Crystal	Space group	System	Method	Remark	Result
wurtzite AlN	-	Ge at the Al position, ground-state configuration in each charge state	r2SCAN	not checked against measurements	Ω_rel for q = -1 with EF at the valence-band maximum 9.3 Å³; V_rel (q = -1, EF = CBM) 2.5 Å³; slope of defect formation energy vs. (001) biaxial tensile strain, charge state -1, Fermi level at VBM -164 meV/%; strain derivative of the defect formation energy under uniaxial tension along [100], charge state -1, Fermi level at the VBM -59 meV/%
bare W(110) surface	-	reaction HfCl4 → HfCl3* + Cl* at a full inhibitor layer of butanethiol (bound by BuSH → C4H9* + S* + ½ H2; 2.7 per nm²), 1.48 nm² supercell, gas pressure 10 Pa	transition-state theory on r2SCAN+rVV10	not checked against measurements; from a constrained structure, not a true saddle; the inhibitors move aside, over an unknown barrier; the product can fall back, so it assumes a further step that takes 1 s; the top may be a constrained point on the way into the layer; with estimated vibrations	log10(net TOF / s⁻¹) at 150 °C, without competing reactions -5.6; log10(net TOF / s⁻¹) at 250 °C, without competing reactions -7.2; log10(net TOF / s⁻¹) at 350 °C, without competing reactions -8.3
reaction CH3C(C)C(C)CH3* + O* → CH3C(C)C(C)CH2* + OH* on the Ru(10-11) surface	-	-	rev-vdW-DF2	not checked against measurements	reaction energy E_rxn, non-interacting separate adsorbates 0.68 eV
F atom transfer from adsorbed SiF2 to the Si-terminated Mo3Si(110) surface, leaving SiF*	-	-	optB88-vdW//rev-vdW-DF2	not checked against measurements	reaction energy E_rxn, non-interacting separate adsorbates 0.20 eV
RhF6* + AlH2* → RhF5* + AlH2F* step on the (110) surface of RhAl with mixed Al/Rh termination	-	-	RPBE//rev-vdW-DF2	this method puts whole depositions too far uphill	reaction energy E_rxn, non-interacting separate adsorbates -4.48 eV
CuAl2	I4/mcm	C-N interstitial pair, structure: θ phase, supercell: 96 sites, pair distance: 4.95 Å, shared host neighbours: none, C coordination: 4 Al, N coordination: 4 Al	RPBE on rescaled r2SCAN geometries	not checked against measurements; may not be converged with the k-mesh	binding energy (positive for attraction) -0.001 eV
Mo((CH3)3CN)2(N(CH3)2)2 adsorbed on Mo/Si-terminated tetragonal MoSi2(110)	-	-	optB88-vdW//rev-vdW-DF2	the same calculation in rev-vdW-DF2 missed its lab check on binding energies	free energy of adsorption with harmonic vibrational contributions at 200 °C and 10 Pa -1.32 eV; free energy of adsorption with harmonic vibrational contributions at 300 °C and 10 Pa -0.91 eV; free energy of adsorption with harmonic vibrational contributions at 400 °C and 10 Pa -0.50 eV
cubic InP	F-43m	F at the P position, defect charge +2, F in a relaxed off-site position, scattering by free carriers excluded	HSE06 (partly with r2SCAN force constants) + T-matrix and Boltzmann transport	the same calculation in r2SCAN missed its lab check on dopants that give free carriers; the defect's scattering is probably a little low; rough, as a distortion around the defect is nearly unstable	κL at room temperature with 1 × 10¹⁷ defects/cm³ 69.0 W/m·K; lattice thermal conductivity at room temperature for a defect concentration of 1 × 10¹⁸ cm⁻³ 57.1 W/m·K; 300 K lattice thermal conductivity at a defect density of 1E19 cm-3 35.2 W/m·K; κ_latt(300 K) at a defect concentration of 1×10²⁰ cm⁻³ 15.5 W/m·K
reaction Ta(N(CH3)2)2(NH)* → Ta(N(CH3)2)2* + NH* on N-terminated ε-TaN(10-11)	-	-	harmonic transition-state theory on RPBE//rev-vdW-DF2	the saddle has no imaginary mode on a rigid slab; the barrier may be too low, as DFT didn't follow the whole path	log10 of the forward rate constant in s⁻¹ at 200 °C 0.0; log10 of the forward rate constant in s⁻¹ at 300 °C 2.3; log10 of the forward rate constant in s⁻¹ at 400 °C 3.9; log10 of the reverse rate coefficient in s⁻¹ per surface site at 300 °C, for unit coverages of the reacting species 5.5
NaCl-type MgO with 1 Be substituted for Mg per 16 formula units	-	(001) film at +2% biaxial strain, space group Cm, pseudocubic axes a ≤ b, single domain at 0 K and fixed strain	PBEsol	not checked against measurements; r2SCAN+rVV10 misses the rise in permittivity seen in real (Be,Mg)O films	ΔD/(ε0 ΔE) normal to the film between E = ±1 MV/cm 9.10; out-of-plane polarization change ΔP⊥ under a field of 1 MV/cm applied in the stiffer sense 0.71 μC cm⁻²; stored energy density U (E = 1 MV/cm, out of plane, stiffer polarity) 0.36 J/cm³
model SiOCH: methylated a-SiO2, 2.8 Si-CH3 nm⁻², 1.4 OH nm⁻²	-	reaction O-H* + Ru(chd)(CO)3 → O-Ru(CO)3(chd·H)* (Ru(chd)(CO)3 = tricarbonyl(1,3-cyclohexadiene)ruthenium), 1.45 nm² supercell	r2SCAN+rVV10	this method missed its lab check on barriers; one patch of a glass that a learned potential made; the slab may have a lower form	activation barrier relative to the adsorbed state 1.30 eV; ETS − E(separated reactants) 0.61 eV
a single Ir adatom on Ti(0001) under 1.5% of biaxial tension	-	-	PBEsol	not checked against measurements	hopping barrier along the easiest diffusion direction 0.326 eV
gas-phase electron-impact dissociative ionization AlOI + e⁻ → O⁺ + AlI + 2e⁻	-	-	ωB97M-V//ωB97X-D3(BJ)	not checked against measurements	reaction threshold energy from thermochemistry at 0 K 18.07 eV
a-Si3N4 surface bearing 4.3 NH2 groups and 4.3 NH groups per nm²	-	MoO2Cl2 adsorbed on a full inhibitor layer of benzenethiol (bound by PhSH + NH2* → C6H5S* + NH3; 3.4 per nm²), less one molecule per cell,, 1.16 nm² supercell, gas pressure 10 Pa	transition-state theory on HSE06-D3(BJ)//r2SCAN+rVV10	not checked against measurements; one patch of a glass that a learned potential made; the slab has a lower form; with estimated vibrations	log10 of the equilibrium site occupancy (fraction of sites) by the intact molecule at 400 °C, neglecting reactions -3.6
low-density a-InGaZnO4 (ρ = 5.53 g/cm³)	-	H atom (of a hydroxyl; nearest O at 0.989 and 1.68 Å; its O has Ga at 1.91 Å (which has 4 O), In at 2.08 Å (5 O)) at interstitial H (charge +1; as a hydroxyl; nearest metals Ga at 2.4 Å, Ga at 2.5 Å, In at 2.7 Å, Ga at 2.8 Å and In at 3.5 Å)	HSE06 on r2SCAN geometries	such values missed their lab check, which had only other elements; a learned potential made the glass	C_Q (e²qQ/h) of ²H 0.215 MHz; asymmetry ηQ of the quadrupole coupling tensor 0.11
Co_6/ML-MoSe2 (ML = monolayer)	-	lowest-energy structure found, unreacted with the surface	rev-vdW-DF2	the same calculation in r2SCAN+rVV10 missed its lab check; a cluster changed between flat and heaped in this method; the flat form isn't level	−E_form per atom of the adsorbed cluster, relative to isolated adatoms (positive = stable) 0.84 eV; energy per atom relative to the bulk metal 2.00 eV; per-atom atomisation energy of the adsorbed cluster into gas-phase atoms, leaving the clean slab 3.17 eV
t-HfO2	-	As at the O position, Δμi = 0 for all elements, relative to the elemental phases	rev-vdW-DF2 with HSE06 band edges	not checked against measurements	defect formation enthalpy with the Fermi energy at midgap 8.35 eV; most stable charge state with the Fermi level at midgap 5 e
bare wurtzite ZnO(10-10)	-	top Zn atom (originally bonded to 3 O) carrying 2 tfac (the surface has 2 H on its O atoms; tfac = trifluoroacetylacetonate), 1.34 nm² cell	r2SCAN+rVV10	a state may be metastable; crowded by its periodic images	Zn Bader charge 1.38 e; sum of the Bader charges of the ligands -1.55 e; Δz(Zn), outward positive 0.49 Å; length of the shortest bond between Zn and a surface atom 1.96 Å; number of bonds still linking the Zn atom to the surface 3
two-atom system of uncharged Cd and Ba in free space	-	state: lowest found, energy reference: free atoms	scalar-relativistic LDA	not checked against measurements	energy relative to the separated atoms at R = 0.8 Å 730.0 eV; energy relative to the separated atoms at R = 0.9 Å 459.9 eV; energy relative to the separated atoms at R = 1 Å 289.7 eV; energy relative to the separated atoms at R = 1.1 Å 185.4 eV; energy relative to the separated atoms at R = 1.2 Å 121.4 eV; energy relative to the separated atoms at R = 1.3 Å 81.37 eV
2×1-reconstructed clean Si(001)	-	reaction H2Se(g) → SeH* + H* (dissociative adsorption) at the two atoms of one dimer (bare Si and bare Si), 2.36 nm² surface cell	HSE06-D3(BJ)//r2SCAN+rVV10	not checked against measurements	reaction energy with the separated reactants as the zero of energy, to the product -2.78 eV
Rb2LaNb2O7	Cmcm	r2SCAN structure, axes c < b < a	LAK	-	mean Fermi velocity vF 5.65 ×10⁵ m/s
gaseous GeMe2(NH2)2	-	name: diaminodimethylgermane	B2GP-PLYP-D3(BJ)//ωB97X-D3(BJ)	not checked against measurements	IE_v 8.81 eV; adiabatic ionization energy 8.18 eV
the gas-phase dissociative electron attachment e⁻ + InMe(NMe3) → In(NMe3) + CH3⁻	-	-	PBE0-D3(BJ)//ωB97X-D3(BJ)	not checked against measurements	reaction threshold energy from thermochemistry at 0 K 2.27 eV
gaseous SiH2(SH)⁺	-	singlet, cation of: dihydrido(sulfanyl)silicon	ωB97X-D3(BJ)	-	E_ZPE 0.717 eV; harmonic wavenumber of the lowest-frequency vibration 515 cm^-1; highest harmonic vibrational frequency 2703 cm^-1
CH3 adsorbed on Ir(111) with an I precoverage of 5.8 nm⁻²	-	surface cell area 1.03 nm²	optB88-vdW//rev-vdW-DF2	the same calculation in rev-vdW-DF2 missed its lab check on clean surfaces	ΔE_ads (negative for stable adsorption) -2.13 eV; adsorption energy relative to that on the clean surface (positive = destabilized) 0.07 eV
SiF* on Si-terminated IrSi(011) (setting with b < a < c)	-	-	rev-vdW-DF2	this method missed its lab check	formation energy (gas-phase references: HF, SiH4, H2) -2.17 eV
C2F4 → C2F3 + F (gas phase)	-	parent molecule: tetrafluoroethylene	ωB97M-V//ωB97X-D3(BJ)	not checked against measurements	bond cleavage energy at 0 K 5.50 eV
pyrite-type SiP2	Pa-3	r2SCAN structure	PBEsol + Boltzmann transport with a constant mean free path	not checked against measurements	orbital contribution to the transverse MR ratio (3-axis avg., B·λ = 100 T·nm) 1.2 %; orbital contribution to the transverse MR ratio (3-axis avg., B·λ = 1000 T·nm) 69 %; longitudinal orbital MR ratio [ρ(B) − ρ(0)]/ρ(0) at Bℓ = 100 T nm, three-axis mean 0.34 %; longitudinal orbital MR ratio [ρ(B) − ρ(0)]/ρ(0) at Bℓ = 1000 T nm, three-axis mean 5.3 %
non-crystalline In-Zn oxide of metal composition In:Zn = 1:2	-	O atom (of a hydroxyl; neighbours Zn at 1.99 Å (which has 4 O), Zn at 2.13 Å (4 O), In at 2.29 Å (6 O); H at 0.989 Å; 0.99 Å from the defect) at interstitial H (charge +1; as a hydroxyl; nearest metals Zn at 2.5 Å, Zn at 2.5 Å, In at 2.7 Å, In at 2.9 Å and Zn at 3.1 Å)	r2SCAN ΔSCF	a learned potential made the glass; includes a lasting rearrangement of the glass; without the cell's charged background, about 0.2 eV higher per unit of positive charge	O 1s XPS binding energy shift vs. the mean over O atoms in the defect-free film 1.85 eV
otherwise H-terminated Si(110)	-	reaction SiH2Cl2(g) → SiHCl2* + H* (dissociative adsorption) at two bonded surface atoms (bare Ge and bare Ge), 1.25 nm² surface cell	HSE06-D3(BJ)//r2SCAN+rVV10 with a ωB97M-V cluster correction	r2SCAN+rVV10 missed its lab check on barriers	Ea from the adsorbed state 0.80 eV; saddle-point energy relative to the separated reactants 0.32 eV; ΔE‡_rev 2.28 eV; overall activation energy, largest rise from any state to a later one 0.80 eV
gaseous ZnEt(NMe2)⁺	-	doublet, cation of: (dimethylamido)(ethyl)zinc	ωB97X-D3(BJ)	a structure keeps a stray imaginary mode	E_ZPE 3.963 eV
α-GaN	-	N-on-Ga antisite, charge -1, spin 1/2, about Cs symmetry, nucleus: Ga with 4 N at 1.85 to 1.97 Å, 3.65 Å from the atom with the most spin, mean of 2 alike	DD-PBE0 on HSE06 geometries	the isotropic part lacks core polarization	A_iso(⁶⁹Ga) -9.57 MHz; dipolar hyperfine coupling T(⁶⁹Ga) (A∥ = A_iso + 2T) -0.41 MHz